| crystal | space group | system | functional | remark | ionization potential [eV] |
|---|---|---|---|---|---|
| W3MoS6Se2 | Cm | sheet, 1 layer | HSE06@PBE | doubtful | 5.57 |